{"compound": "dissociative electron ionisation of an isolated ScCl3(OH2) molecule into ScCl2(OH2)⁺, atomic chlorine and 2 outgoing electrons", "method": "B2GP-PLYP-D3(BJ)//ωB97X-D3(BJ)", "remark": "not checked against measurements", "thermodynamic threshold (T = 0 K) [eV]": 11.51}